Formula	Case	Functional	Remark	Principal ²⁵Mg hyperfine value (smallest in size) [MHz]	Principal ²⁵Mg hyperfine value (middle in size) [MHz]	Principal ²⁵Mg hyperfine value (largest in size) [MHz]
m-zirconium dioxide	Mg–Nb defect pair (Mg_Zr–Nb_Zr), charge -2, spin 1/2, about C1 symmetry, nucleus: Mg with 6 O at 2.04 to 2.28 Å, part of the defect, 3.16 Å from the atom with the most spin	hybrid DFT (HSE06)	the isotropic part lacks core polarization	-1.31	-1.32	-1.79
periclase (magnesium oxide)	Li–Na defect pair (Li_Mg–Na_Mg), charge 0, spin 1, about C2v symmetry, nucleus: Mg with 6 O at 2.02 to 2.14 Å, 2.14 Å from the atom with the most spin, mean of 2 alike	hybrid DFT (HSE06)	HSE06, which gave the structure, may spread the hole too far; the isotropic part lacks core polarization	1.91	2.94	2.95
wurtzite zinc oxide	Mg–Sn defect pair (Mg_Zn–Sn_Zn), charge +1, spin 1/2, about Cs symmetry, nucleus: Mg with 4 O at 1.94 to 2.02 Å, part of the defect, 3.3 Å from the atom with the most spin	hybrid DFT (HSE06)	probably depends on the cell's size; the isotropic part lacks core polarization	-2.80	-2.85	-3.10